DFT results

BaCa₂Ti₃O₉ (Cmmm, No. 65) was studied in PBEsol, where its electron effective mass m* equals 0.54 m0.
Within LDA, ideal beta-cristobalite SiO₂ is found to have an electron effective mass m* of 0.61 m0. Measurements on SiO2 (amorphous) find an electron mass of 0.5 m_e (film, tunnelling effective mass, thermally grown thin oxide, Fowler-Nordheim tunnelling).
TaNbO₅ (Cm, No. 8) ((001) in-plane biaxial strain of -0.75%) was studied in r2SCAN, where its electron effective mass m* equals 0.80 m0.
Mg₂CdSn₅Se₈ (Pm, No. 6) was studied in LDA, where its electron effective mass m* equals 0.26 m0.
Within PBE, Zn₂HfSnN₄ (Pc, No. 7) is found to have an electron effective mass m* of 0.21 m0.
ordered Hf₀.₇₅Zr₀.₂₅O₂ (C2/m, No. 12) ((001) in-plane biaxial strain of -3%) was studied in PBE (remark: doubtful), where its electron effective mass m* equals 0.73 m0.
Within GFN1-xTB (tight binding), WMo₃S₃Se₅ (P3m1, No. 156) ((0001) in-plane biaxial strain of -3%) (remark: doubtful: it relaxed to a cell whose proportions differ from the given one's by over 8%) is found to have an electron effective mass m* of 0.81 m0.
ScGaP2O8 (P-4) (-2% biaxial strain in the (001) plane) was studied in PBE, where its electron effective mass m* equals 0.69 m0.
GeSiN₂O (Cc, No. 9) (+1.5% biaxial (100) strain at constant perpendicular cell length) was studied in PBE, where its electron effective mass m* equals 0.41 m0.
CuGaSSe (Cc, No. 9) (+2.4% biaxial (100) strain at constant perpendicular cell length) was studied in r2SCAN, where its electron effective mass m* equals 0.09 m0.
BiAlO₃ (R3m, No. 160) ((0001) in-plane biaxial strain of +0.5%) was studied in LDA, where its electron effective mass m* equals 0.25 m0.
Cs₂CdSnBr₅Cl (Amm2, No. 38) (lattice parameters set to Cs₂PbSnBr₅Cl values) was studied in PBE+D3, where its electron effective mass m* equals 0.30 m0.
Within PBE, wurtzite ZnSe (P6₃mc, No. 186) ((0001) in-plane biaxial strain of +1.5%) is found to have an electron effective mass m* of 0.09 m0. In the lab, unstrained ZnSe (F-43m) shows an electron mass of 0.1451 m_e (polaron mass, cyclotron resonance).
HfZrO4 (Pmmn) (+1% uniaxial strain along [100]) was studied in LDA, where its electron effective mass m* equals 0.83 m0.
Within GLLB-SC, a sheet of WMo3S8 is found to have an electron effective mass m* of 0.40 m0.
Within GFN1-xTB (tight binding), GeC₇ (P4̄3m, No. 215) (+1% biaxial (001) strain at constant perpendicular cell length) is found to have an electron effective mass m* of 0.59 m0.
Within mBJ, beta-Si₃N₄ (ε_[0001] = +1.5%, uniaxial) is found to have an electron effective mass m* of 0.52 m0. In the lab, Si3N4 (amorphous) shows an electron mass of 0.5 m_e (film, approximate value).
LaBiAl₂O₆ (P4₂/mcm, No. 132) ((001) in-plane biaxial strain of -2%) was studied in r2SCAN, where its electron effective mass m* equals 0.45 m0.
Within PBEsol, AuCu₂I₃ (P3m1, No. 156) (ε_[112̄0] = +1.2%, uniaxial) is found to have an electron effective mass m* of 0.10 m0.
Within PBE+D3(BJ), SnGe₂Si₃N₈ (Pm, No. 6) is found to have an electron effective mass m* of 0.39 m0.
Within PBE, LuGa₃O₆ (Cm, No. 8) ((010) in-plane biaxial strain of +2.4%) is found to have an electron effective mass m* of 0.26 m0.
Within PBEsol, zinc blende AlSb ((111) in-plane biaxial strain of +2%) is found to have an electron effective mass m* of 0.16 m0. When unstrained AlSb (F-43m) is measured, the electron mass is 0.39 m_e (300 K).
Within PBE+D3(BJ), Sn₃SSe₅ (R3, No. 146) ((0001) in-plane biaxial strain of -1.5%) is found to have an electron effective mass m* of 0.29 m0.
ordered Cd₀.₅Zn₀.₅S (P3m1, No. 156) was studied in PBEsol, where its electron effective mass m* equals 0.14 m0.